Calculated properties

We ran r²SCAN on orthorhombic Ti3Rh5 (space group #55) and found that its bulk elastic modulus is 225 GPa.
We ran r²SCAN on tetragonal NbVW4 (space group #123) and found that its unscreened Drude plasma energy is 6.62 eV, its smallest eigenvalue of the unscreened plasma frequency tensor is 5.97 eV, its lowest volume plasmon energy Ep is 15.28 eV, its −ε′/ε″ (633 nm) is 0.05, its αs (opaque sample) is 36 % and its T_vis of a 10 nm film is 19 %.
We ran r²SCAN on tetragonal RuRhPt2 (space group #99) and found that its rigidity modulus is 135 GPa, its tensile modulus is 351 GPa, its Poisson's ratio is 0.30, its calculated density is 17.1 g/cm^3, its bulk modulus is 288 GPa and its Ranganathan–Ostoja-Starzewski anisotropy index is 0.20.
We ran r²SCAN on K3ScF6 (space group P21/c) and found that its energy offset between the first and second valence bands is 0.00 eV.
We ran r²SCAN on rhombohedral SrNiZn2 (space group #166) and found that its number of 3d electrons per nickel atom in filled states is 9.1, its occupied Ni 3d band centre relative to EF is -1.53 eV, its number of 3d electrons per zinc atom in filled states is 10 and its occupied Zn 3d band centre relative to EF is -7.43 eV.
When monoclinic C7H4INO4 (space group #14) is calculated with r2SCAN+rVV10, the EFG Vzz (N) is -2.28 ×10²¹ V/m², the nitrogen electric field gradient (EFG) asymmetry parameter is 0.27, the magnitude of CQ(N) is 1.13 MHz, the highest nuclear quadrupole resonance frequency of nitrogen is 0.921 MHz, the EFG Vzz (I) is 120 ×10²¹ V/m² and the iodine electric field gradient (EFG) asymmetry parameter is 0.12.
We ran r2SCAN+rVV10 shifted to the HSE06 gap on monoclinic Tl3PmAc2Se6 (space group #12) and found that its refractive index in the long-wavelength limit is 2.65, its electronic contribution to the dielectric constant is 7.01, its refractive index n (λ = 589 nm) is 2.90, its long-wavelength birefringence is 0.012, its birefringence at 589 nm is 0.022 and its optical absorption edge at 1 μm⁻¹ (direct transitions only) is 2.82 eV.
We ran r2SCAN+rVV10 on orthorhombic Ra2OCl2 (space group #72) and found that its DOS effective mass md* of the conduction band is 0.37 m₀, its electron effective density of states (Nc) at 300 K is 5.6e+18 per cm³, its energy distance from the lowest conduction band to the next is 1.06 eV, its hole mass is 6.0 m₀, its mh* (DOS) is 16 m₀ and its effective density of states at the valence band edge at 300 K is 1.7e+21 per cm³.
When BiCuSF2 (space group Cmcm) is calculated with r2SCAN shifted to the HSE06 gap, the refractive index n along [100] at λ = 589 nm is 2.43, the index of refraction for b-polarized light (589 nm) is 2.59 and the c-axis refractive index at 589 nm is 2.24.
We ran r²SCAN on monoclinic Ni2Pt4Cu3 (space group #12) and found that its formation enthalpy is -0.13 eV atom⁻¹.
We ran r²SCAN on filled skutterudite LaFe4As12 (space group Im-3) and found that its average QTAIM atomic volume of La is 19.6 Å^3, its average QTAIM atomic volume of Fe is 11.2 Å^3 and its average QTAIM atomic volume of As is 18.5 Å^3.
When rhombohedral BaCdSbI (space group #166) is calculated with r2SCAN+rVV10, the volume is 38.6 Å^3/atom.
When Ag3Ga (space group Imm2) is calculated with r²SCAN, the interband contribution to ε2 at 3 eV is 4.7 and the interband contribution to ε2 at 5 eV is 4.1.
When tetragonal CuNiS2 (space group #115) is calculated with r²SCAN, the nearest-neighbour Ni–S distance is 2.19 Å and the nearest-neighbour Cu–S distance is 2.25 Å.
We ran r²SCAN on orthorhombic LaPd7Cu5 (space group #44) and found that its width of the hyperbolic region is 0.00 eV and its mean interband ε″ (800–2500 nm) is 37.
When orthorhombic TaNbMo (space group #42) is calculated with r²SCAN, the nearest-neighbour Ta–Mo distance is 2.71 Å and the nearest-neighbour Nb–Mo distance is 2.72 Å.